Computed values

zinc-blende GaAs in F-43m, Ga on As's site next to O on As's site, charge -1, Cs symmetry by HSE06 at r2SCAN's lattice => average O–Ga bond length (3 bonds of the defect O, 64-site supercell, single k-point) 2.022 Å
(101) face of alpha-cristobalite SiO2 with 2.4 O-bound trimethylsilyl groups and 2.4 OH groups per square nanometre, C atom (in a molecule with no bond to the surface; bonded to 3 C and Hf; one of 2 alike) of intact adsorbed Hf(MeCp)2Me(OMe), at a coverage of 0.61/nm² by PBEsol ΔSCF on r2SCAN+rVV10 geometries (remark: not checked against measurements; one of several forms of this termination) => core-level C 1s binding-energy shift (relative to C bonded to 3 C and Hf in gaseous Hf(MeCp)2Me(OMe)) -0.95 eV
SiO2 on Si0.75Ge0.25(001) strained to Si, Si dangling bond (backed by two Si and one Ge, a model of the Pb1 centre) near the interface, 1.0 Å into the Si0.75Ge0.25 from interface 1, total charge 0, reaction: Si-Cl + H2O → Si-OH + HCl by r2SCAN+rVV10 (remark: one path at one site in one model; an end point may not be fully relaxed; not checked against measurements) => ΔE_IS relative to a lone neutral passivated DB and H2O gas -0.53 eV, relative energy of the transition structure (zero: neutral passivated defect alone + gaseous H2O) 0.61 eV, final-state energy E_FS measured from the neutral passivated site and gas-phase H2O at infinite separation -0.04 eV
single Ag adatom at a close-packed step of Ir(100) by DFT (PBEsol) => energy at the lower step edge relative to the terrace -0.213 eV
a-InGaZnO (In:Ga:Zn = 3:1:1), hydroxyl's H at an O vacancy holding two H (charge +2) by LAK on r2SCAN geometries (remark: such values missed their lab check, which had only other elements; a learned potential made the glass; some sites include a lasting rearrangement of the glass) => absolute ²H quadrupole coupling constant C_Q, averaged over 8 sites 0.242 MHz, min abs(C_Q) for ²H over 8 sites 0.202 MHz, max abs(C_Q) for ²H over 8 sites 0.286 MHz, spread (1 s.d.) in the absolute value of the nuclear quadrupole coupling constant C_Q of ²H among 8 sites 0.033 MHz
hafnium(IV) silicate (HfSiO4) in I4_1/amd, F_O-B_Si, charge -1, spin 1/2, about Cs symmetry, nucleus: O with 1 Si at 1.65 Å and 2 Hf at 2.08 to 2.25 Å, 2.85 Å from the atom with the most spin, mean of 2 alike by r2SCAN on HSE06 geometries (remark: this charge is never the stable one; in a test radical the isotropic part was over 25% off the all-electron value) => a_iso(¹⁷O) -49.9 MHz, ¹⁷O anisotropic HFCC A_aniso (A∥ = A_iso + 2A_aniso) -6.64 MHz
a single W adatom on Au(111) under 1.5% of biaxial compression by r2SCAN+rVV10 (remark: the adatom is metastable, as it's lower once it enters or rearranges the surface) => adatom–Au bond length (shortest) at the most stable site 2.63 Å, adatom height at the lowest-energy site, relative to the outermost atom of the clean surface 1.98 Å, atoms-in-molecules (AIM) charge at the lowest-energy site 0.66 e, absolute Hirshfeld spin moment of the adatom at its most stable site 3.68 μ_B
layer-ordered wurtzite AlN with dopants filling adjoining basal planes in succession (Mg on 25% and Zr on 25% of all cation sites), zero stress, Al24Mg12Zr12N48 supercell, homogeneous polarization switching via the layered hexagonal phase by r2SCAN+rVV10 (remark: this method missed its lab check; real films switch at far lower fields) => theoretical intrinsic coercivity from the steepest slope of the polarization-reversal path, forward 11.3 MV/cm, intrinsic E_c from the steepest slope of the path (backward) 11.3 MV/cm
InGaZnO4 in P2/m, Ga on Zn's site next to a vacancy of In, with its cations ordered, on the In site with 6 O neighbours at a mean 2.19 Å, net spin 1 μB at charge -1 and 0 μB at charge -2 by DD-r2SCAN + one-dimensional multiphonon theory with HSE06 coupling (remark: such values missed their lab check badly, and real capture can be far faster) => direct multiphonon-emission cross section for conduction-band electron capture at 300 K, q = -1 9e-19 cm²
a shorted capacitor of wurtzite Al0.86B0.14N (0001) between Rh(111) electrodes, 8 cation planes thick, ordered alloy with zigzag chains of the rarer cation, fcc Rh strained to fit the film, abrupt single-domain model by RPBE on r2SCAN+rVV10 geometries (remark: not checked against measurements) => internal electric field along the film normal (positive along the polarization) -4.8 MV/cm
Eu-doped polar orthorhombic HfO2 (Pca2₁) with Eu on 18.8% of cation sites and charge-compensating vacancies on 4.69% of O sites, cell and ions relaxed to zero stress, single Hf26Eu6O61 SQS cell, single-domain state, 1 along the long axis, 3 along P measured from the fluorite phase by hybrid DFT (HSE06) (remark: not checked against measurements; the polar phase is strongly distorted; a more distorted form of the stress-free polar phase is lower) => d31 4.5 pm/V, d32 -1.2 pm/V, d15 8.1 pm/V, d24 10.5 pm/V
elemental silicon-I, F_i-Pt_Si, M_tot = 1 μ_B at q = 0, M_tot = 0 μ_B at q = -1, metastable state at q = 0 by HSE06 + one-dimensional multiphonon theory (remark: from an extrapolated curve; other routes probably dominate; such values missed their lab check badly, and real capture can be far faster) => direct multiphonon-emission cross section for conduction-band electron capture at 300 K, q = 0 1.1e-20 cm², direct multiphonon-emission cross section for conduction-band electron capture at 150 K, q = 0 4.9e-24 cm², direct multiphonon-emission cross section for conduction-band electron capture at 450 K, q = 0 4.2e-19 cm², direct multiphonon rate coefficient for electron capture at T = 300 K into the defect with initial charge q = 0 2.3e-13 cm³/s, activation energy of the electron capture cross-section near 300 K, charge state 0 0.27 eV, hole capture cross-section σ_p at 300 K via direct multiphonon emission, defect charge q = -1 before capture 4.8e-18 cm²
clean bixbyite In2O3(111) surface, surface In atom (bonded to 5 O, and to Cl of the adsorbate; 0.8 Å below the adsorbate-free surface's top heavy atom; one of 2 alike) beside reacted SiHCl3 (split into Cl2HSi (on O) and Cl (on In)), at a coverage of 0.56/nm² by PBEsol ΔSCF on r2SCAN+rVV10 geometries (remark: its lab check passed, but had no case like this; other products may be lower) => binding energy offset of the indium 3d5/2 photoemission peak from the substrate's own peak -0.01 eV
intermediate in the aqueous oxidation of the Ge-Ge bond of GeH2(OH)-GeH3 (a cluster model of germanium) by H2O2 with HF, 3 further explicit waters, etchant at 1 mol/L, its parts already together, multistep oxidation; at this point: adduct by B3LYP-D4/C-PCM => Ge(central)–Ge(leaving) bond length 2.436 Å
Si3Ge:Bi (P-4m2, [Bi] = 1.9×10²⁰ cm⁻³, 1.56% of Ge sites), neutral dopants arranged periodically in an ordered alloy, fixed undoped r2SCAN cell, without spin-orbit interaction by DFT (r2SCAN) (remark: the same calculation in HSE06 missed its lab check; the sampled k-points may miss some valleys) => Fermi energy measured from the top of the valence band 0.730 eV, optical (conductivity) effective mass of electrons 0.453 m₀, Drude plasma frequency 0.757 eV
indium gallium oxide (amorphous, 1 In per 2 Ga), Ga atom (bonded to 6 O at 1.87 to 2.25 Å), melt-quench model no. 6, without defects by r2SCAN with semicore states (remark: such values missed their lab check; a learned potential made the glass) => ⁷¹Ga QCC (C_Q) -29.5 MHz
gallium(III) antimonide (GaSb) in F-43m, Sb knock-on, single 14.3 eV recoil along [-0.2 -1 -0.57] in a 144-atom cell at 0 K, 4-fold Ga coordination, launched 29° from the vector to a bonded neighbour, initial line of flight passing 1.3 Å from the Ga atom 2.3 Å ahead by r2SCAN molecular dynamics => instantaneous KE of the primary recoil (t = 78.31 fs) 2.17 eV, instantaneous KE of the primary recoil (t = 115.21 fs) 0.50 eV, instantaneous KE of the primary recoil (t = 175.62 fs) 0.02 eV, instantaneous KE of the primary recoil (t = 258.12 fs) 0.14 eV, instantaneous KE of the primary recoil (t = 385.62 fs) 0.42 eV, instantaneous KE of the primary recoil (t = 573.12 fs) 0.55 eV
a-InGaZnO (In:Ga:Zn = 3:2:1), In atom (bonded to 5 O; 3.75 Å from the defect) at interstitial H (charge -1; as a hydroxyl; nearest metals Ga at 2.5 Å, In at 2.7 Å, In at 2.9 Å, In at 2.9 Å and In at 3.0 Å) by DFT (r2SCAN) (remark: not checked against measurements; a learned potential made the glass; it may ionize in a larger cell; metals trap two of the electrons, and in HSE06 such forms are almost never as stable as charge +1; includes a lasting rearrangement of the glass; without the cell's charged background, about 0.2 eV higher per unit of positive charge; with the core hole its sign may differ) => initial-state In 1s core-level shift (CLS) from the mean In binding energy in the defect-free film 0.18 eV, initial-state chemical shift of the In 1s XPS binding energy from the same atom's defect-free value 0.21 eV
hafnium zirconate (HfZrO4) in Pc, Y_Zr-Ta_Hf, polar orthorhombic phase, Hf and Zr in alternate (001) planes, charge +1, spin 1/2, about C1 symmetry, nucleus: Hf with 7 O at 2.05 to 2.21 Å, 2.16 Å from the atom with the most spin by DD-PBE0 on HSE06 geometries (remark: a lower, rearranged state exists) => Voronoi atomic spin population ρ -0.017 electrons
pre-reaction complex of the gas-phase protolysis NiCl2 + H2O2 → Ni(OOH)Cl + HCl, on the triplet surface by ωB97X-D3(BJ) => distance between the Ni and Cl atoms whose bond is broken in the reaction 2.14 Å, Mayer bond order (MBO) of the Ni–Cl bond cleaved during the reaction 0.93, distance between the H and O atoms whose bond is broken in the reaction 0.98 Å, Mayer bond order (MBO) of the H–O bond cleaved during the reaction 0.93, Ni–O distance (bond formed in the reaction) 2.05 Å, Mayer bond order of the new Ni–O bond made by the reaction 0.37
Ba-doped polar orthorhombic Hf0.5Zr0.5O2 (Pca2₁) with Ba on 3.12% of cation sites and charge-compensating vacancies on 1.56% of O sites, Zr16Hf15BaO63 SQS (one configuration), (111) film strained biaxially by -2%, collective polarization reversal with role reversal of polar and spacer layers by DFT (r2SCAN) (remark: the same calculation in r2SCAN+rVV10 missed its lab check; real films switch at far lower fields) => theoretical intrinsic coercivity from the steepest slope of the polarization-reversal path, forward 11.8 MV/cm, intrinsic E_c from the steepest slope of the path (backward) 4.7 MV/cm
amorphous In-Zn oxide (In:Zn = 2:1), O atom (bonded to 2 In and 2 Zn; 3.15 Å from the defect) at an O vacancy holding two H (charge +2; as one H on metal and a hydroxyl; the missing O was bonded to 4 In; nearest metals In at 2.1 Å, In at 2.3 Å, In at 2.3 Å, In at 2.7 Å and Zn at 3.7 Å) by DFT (r2SCAN) (remark: such values missed their lab check; a learned potential made the glass) => oxygen-17 quadrupolar coupling C_Q 1.74 MHz, quadrupole asymmetry parameter η 0.64
polar orthorhombic hafnium(IV) oxide in Pca2_1, Ta_Hf-Si_Hf, charge state -1, C1 symmetry by RPBE at r2SCAN's lattice => ⟨d(Si–O)⟩ over 2 O neighbors of the defect Si 1.795 Å
gallium zinc oxide (amorphous, 2 Ga per 1 Zn), Ga atom (bonded to 4 O; 3.86 Å from the defect) at interstitial H (charge -1; as a hydroxyl; nearest metals Zn at 2.3 Å, Ga at 2.4 Å, Ga at 2.5 Å, Zn at 2.6 Å and Ga at 3.3 Å) by DFT (r2SCAN) (remark: not checked against measurements; a learned potential made the glass; it may ionize in a larger cell; metals trap two of the electrons; without the cell's charged background, about 0.2 eV higher per unit of positive charge; with the core hole its sign may differ) => initial-state Ga 1s core-level shift (CLS) from the mean Ga binding energy in the defect-free film 0.36 eV, initial-state chemical shift of the Ga 1s XPS binding energy from the same atom's defect-free value 0.12 eV